First-principles data

The (001) facet of Au4Cu4Ge (I4/mmm) (7.5 Å thin film) was studied in HSE06 (remark: doubtful), where its work function equals 4.8 eV.

Within BEEF-vdW, Al substituting for Si (6-fold site) in ZrNi6Si4 (P-6m2) (1 in 12) is found to have a density of states within about 0.4 eV of the Fermi level of 0.528 states/eV per atom.

Cs4RuO4 (I4/m) was studied in WC (remark: not the ground state; doubtful: it includes the strain energy of another functional's geometry), where its formation energy equals -1.4 eV per atom.

Co5Ir7 (Cmmm) was studied in r2SCAN, where its bulk modulus equals 283 GPa.

Within HSE06+D3, a sheet of Sb6S3Se2Te4 (Cm) (1 layer) (remark: doubtful) is found to have an electron affinity of 4.3 eV.

The (110) facet of Pd3CuIn2 (P4/mmm) (6.9 Å thin film) was studied in HSE06, where its work function equals 4.6 eV.

CsK3Te2Cl8I4 (P-4m2) was studied in SevenNet-l3i5 (machine-learned potential), where its highest zone-centre vibration of the computed cell equals 247.4 cm⁻¹.

The (10-10) facet of Mn6Ge2P (P-62m) (5.5 Å thin film) was studied in HSE06, where its theoretical band gap equals 0.0 eV.

A Mn-for-Zn substitution in zinc telluride (on 1 of 16 sublattice sites) was studied in OFR2, where its net spin moment of the cell equals 4.999 μB and its largest spin moment on one atom equals 4.269 μB.

Within r2SCAN+rVV10, a neutral Au-on-Ag antisite in AuAgCuIn3 (C2/m) (36-atom cell, from the pure elements) is found to have a formation energy of -0.3 eV.

CoCuAl (P3m1) was studied in PET-OMat-S (machine-learned potential), where its shear modulus (Hill average) equals 52.68 GPa, its Young's modulus (Hill average) equals 139.5 GPa, its elastic constant C11 equals 209.3 GPa, its elastic constant C12 equals 99.07 GPa, its elastic constant C13 equals 78.69 GPa and its elastic constant C33 equals 261.1 GPa.

The (010) surface of OsTe2 (Pnnm) (12.8 Å film) was studied in PBEsol, where its surface energy equals 1.3 J/m².

Si substituting for Al (next to 6 Al and 8 Cu) in CoCu3Al4 (P4/mmm) (1 in 16) was studied in r2SCAN, where its substitution energy equals 1.2 eV.

An Ag-for-Cu substitution in Mg5CuO6 (C2/m) (on 1 of 4 sublattice sites) was studied in r2SCAN, where its lattice constant a equals 5.276 Å, its lattice constant b equals 8.842 Å, its lattice constant c equals 5.280 Å, its mean distance from the doped site to its 4 nearest neighbours equals 2.172 Å and its change in volume per atom equals 1.653 %.

Within r2SCAN+D3(BJ), Rh substituting for Zn in chalcopyrite ZnSiP2 (I-42d) (1 in 8) is found to have a substitution energy of 1.0 eV.

BaPt4B4 (I4/m) was studied in mBEEF, where its density of states within about 0.2 eV of the Fermi level equals 0.194 states/eV per atom.

Within mBEEF, the (110) facet of L21 VNi2Al (4.1 Å thin film) is found to have a work function of 4.8 eV.

The (100) facet of TiNi3Al4 (I4/mmm) (3.9 Å thin film) was studied in HSE06, where its work function equals 4.2 eV.

The (010) facet of NbCuTe2 (P21/m) (3.8 Å thin film) was studied in r2SCAN, where its surface energy equals 0.5 J/m².

Within r2SCAN, a neutral vacancy on the Ga sublattice in MgPd2Ga (Fm-3m) (32-atom host supercell) is found to have a mean outward shift of the defect site's first shell of neighbours of 0.054 Å and a largest shift of a host atom of 0.066 Å.

Within HSE06, Cd substituting for In in In2GaAlTe4 (I-42m) (1 in 8) (remark: doubtful: it includes the strain energy of another functional's geometry) is found to have a substitution energy of 0.8 eV.

Within PBEsol, the (10-10) surface of MnCoGe (P63/mmc) (3.5 Å film) is found to have a magnetic moment of 1.4 μB per atom.

A C-for-N substitution (site 2 of 4) in Hf5Zr2N7 (I4/mmm) (with 2.86% carbon) was studied in PBEsol, where its density of states within about 0.4 eV of the Fermi level equals 0.295 states/eV per atom.

Ag2MnCr2S6 (C2/m) was studied in PBEsol, where its magnetic moment equals 0.8 μB per atom.

Cu substituting for Au (6-fold site) in Ni3Au3Te8 (R-3m) (1 in 6) was studied in r2SCAN, where its substitution energy equals -0.1 eV.

Within vdW-DF-C09, CoCuAl4 (P3m1) is found to have a density of states within about 0.4 eV of the Fermi level of 0.500 states/eV per atom, a spin polarisation near the Fermi level of -14.23 % and a largest spin moment on one atom of 0.555 μB.

Within r2SCAN, Ga substituting for Zn (site 4 of 5) in Zn8S5Se3 (Pmm2) (1 in 16) is found to have a substitution energy of 1.8 eV.

Ga substituting for B in NiB (C2/c) (1 in 16) was studied in HSE06, where its substitution energy equals 1.7 eV.

Li2Ba2ZrS5 (C2/m) was studied in PET-OMat-S (machine-learned potential), where its lowest optical phonon at the zone centre (negative if imaginary) equals -49.68 cm⁻¹.

A sheet of InAlTe3 (R3m) (1 layer) was studied in rVV10, where its density of states within about 0.2 eV of the Fermi level equals 0.370 states/eV per atom.

A Hf-for-Mo substitution in A15 Mo3Sn (on 1 of 24 sublattice sites) was studied in HSE06, where its substitution energy equals -0.7 eV.

CaH2F4 (Fddd) was studied in HSE06, where its lattice constant a equals 5.579 Å, its lattice constant b equals 10.12 Å and its lattice constant c equals 10.73 Å.